Calculated properties

| Formula | Symmetry | Theory | Remark | Result |
|---|---|---|---|---|
| rhombohedral Li4CuCl5 | R3m, no. 160 | WC | doubtful: it includes the strain energy of another functional's geometry | formation enthalpy -1.56 eV atom⁻¹ |
| CaGa3Al | I4mm | r²SCAN | - | N(E) within ~0.4 eV of EF 0.223 states/eV per atom |